Simulation summary

When ScRhAu2 (No. 123) (-3% uniaxial strain along [110]) is calculated with r²SCAN, the a-axis lattice constant is 3.925 Å, the c-axis lattice parameter is 4.261 Å, the density ρ is 13.72 g/cc, the average nearest-neighbor distance ⟨dNN⟩ is 2.714 Å, the minimum distance from Au to its nearest neighbors is 2.714 Å and the longest Au–neighbour distance in the first coordination sphere is 2.897 Å.
We ran rVV10 on PtF2Br2 (No. 65) and found that its bulk modulus B is 34 GPa.
We ran M06-HF on Li2TaBiO6 (No. 146) (+1% biaxial strain in the (0001) plane) and found that its calculated band gap Eg is 9.2 eV.
When Rh2In3 (P-3m1) (at 8 GPa) is calculated with HSE03, the lowest optical-branch frequency at the BZ center (negative for an imaginary mode) is 114.8 cm^-1.
We ran HSE12s on SrCd2Bi2 (P-3m1) and found that its lowest optical-branch frequency at the BZ center (negative for an imaginary mode) is 36.59 cm^-1.
When ScPtPdIn (No. 216) is calculated with GGA-PBEsol, the bulk modulus B is 150 GPa.
We ran r²SCAN on MgZn2Te3 (No. 156) and found that its ΔEf is -0.7 eV per atom.
We ran LDA (VWN) on SrMgBr2 (R-3m) and found that its mh* (harmonic average over directions) is 0.527 mₑ.
When Ti2AuNiAl2 (No. 187) is calculated with OFR2, the calculated band gap Eg is 0.0 eV.
We ran r2SCAN-L on TiNb3C2N2 (No. 123) and found that its V/N is 11 Å^3/atom.
We ran GLLB-SC on Mg2STe (No. 122) and found that its calculated smallest direct gap is 4.746 eV.
When ScZrNi4Ga2 (No. 187) is calculated with MACE-MPA-0 (machine-learned potential), the GH is 58.23 GPa, the Young's modulus (Voigt–Reuss–Hill average) is 152.4 GPa, the c11 is 221.5 GPa, the c12 is 105.8 GPa, the c13 is 84.28 GPa and the c33 is 204.9 GPa.